Calculated properties

ZrBe5 in R32
functional: PET-OMAD-S (machine-learned potential)
remark: doubtful: the cell and its end members may not have kept one structure
mixing energy relative to Be and Zr in the P63/mmc structure: 334.2 meV per atom